[r2SCAN] monoclinic Zr2Rh3Al9 (C2/c, #15): 4d-projected local density of states at the Fermi level per eV per zirconium atom = 0.52, 4d-projected local density of states at the Fermi level per eV per rhodium atom = 0.10, 3p-projected local density of states at the Fermi level per eV per aluminum atom = 0.049
[r2SCAN] orthorhombic Ca5Rh (Pnma, #62): 3d-projected local density of states at the Fermi level per eV per calcium atom = 0.47, 4d-projected local density of states at the Fermi level per eV per rhodium atom = 0.21
[r2SCAN] tetragonal Ce2Pt2Cd (P4/mbm, #127): 5d-projected local density of states at the Fermi level per eV per cerium atom = 0.89, 4f-projected local density of states at the Fermi level per eV per cerium atom = 1.44, 5d-projected local density of states at the Fermi level per eV per platinum atom = 0.15, 4d-projected local density of states at the Fermi level per eV per cadmium atom = 0.010
[r2SCAN] La3Ni2Sn7 (Cmmm): 5d-projected local density of states at the Fermi level per eV per lanthanum atom = 0.40, 4f-projected local density of states at the Fermi level per eV per lanthanum atom = 0.087, 3d-projected local density of states at the Fermi level per eV per nickel atom = 0.43, 5s-projected local density of states at the Fermi level per eV per tin atom = 0.043, 5p-projected local density of states at the Fermi level per eV per tin atom = 0.22
[r2SCAN] tetragonal Sr2Ag3AuZn4 (P-4m2, #115): 4d-projected local density of states at the Fermi level per eV per strontium atom = 0.67, 4d-projected local density of states at the Fermi level per eV per silver atom = 0.037, 5d-projected local density of states at the Fermi level per eV per gold atom = 0.066, 3d-projected local density of states at the Fermi level per eV per zinc atom = 0.005
[r2SCAN] Ba2Ag2Al (C2/c): 5d-projected local density of states at the Fermi level per eV per barium atom = 0.66, 4d-projected local density of states at the Fermi level per eV per silver atom = 0.050, 3p-projected local density of states at the Fermi level per eV per aluminum atom = 1.04
[r2SCAN] tetragonal BaPt2In2 (P4/nmm, #129): 5d-projected local density of states at the Fermi level per eV per barium atom = 0.49, 5d-projected local density of states at the Fermi level per eV per platinum atom = 0.29, 5s-projected local density of states at the Fermi level per eV per indium atom = 0.096, 5p-projected local density of states at the Fermi level per eV per indium atom = 0.59
[r2SCAN] hexagonal Pd5In (P-62m, #189): 4d-projected local density of states at the Fermi level per eV per palladium atom = 0.69, 5s-projected local density of states at the Fermi level per eV per indium atom = 0.074, 5p-projected local density of states at the Fermi level per eV per indium atom = 0.18
[r2SCAN] LaPdPt2 (P4/mmm): 5d-projected local density of states at the Fermi level per eV per lanthanum atom = 0.26, 4f-projected local density of states at the Fermi level per eV per lanthanum atom = 0.022, 4d-projected local density of states at the Fermi level per eV per palladium atom = 0.090, 5d-projected local density of states at the Fermi level per eV per platinum atom = 0.24
[r2SCAN+rVV10] orthorhombic BaPdSnBi (Cmcm, #63): 5d-projected local density of states at the Fermi level per eV per barium atom = 0.33, 4d-projected local density of states at the Fermi level per eV per palladium atom = 0.20, 5s-projected local density of states at the Fermi level per eV per tin atom = 0.078, 5p-projected local density of states at the Fermi level per eV per tin atom = 0.44, 6s-projected local density of states at the Fermi level per eV per bismuth atom = 0.016, 6p-projected local density of states at the Fermi level per eV per bismuth atom = 0.34
[r2SCAN] orthorhombic Ta6Mn5Ru (Immm, #71): 5d-projected local density of states at the Fermi level per eV per tantalum atom = 0.17, 3d-projected local density of states at the Fermi level per eV per manganese atom = 0.21, 4d-projected local density of states at the Fermi level per eV per ruthenium atom = 0.15
[r2SCAN] monoclinic NbPd4Au (C2/m, #12): 4d-projected local density of states at the Fermi level per eV per niobium atom = 1.89, 4d-projected local density of states at the Fermi level per eV per palladium atom = 0.40, 5d-projected local density of states at the Fermi level per eV per gold atom = 0.25